First-principles data

In1 Lu1 O8 P2 (I-4m2) | hybrid DFT (HSE06) (remark: doubtful: it includes the strain energy of another functional's geometry) | mixing enthalpy with respect to I41/amd LuPO4 and I41/amd InPO4 3.015 meV per atom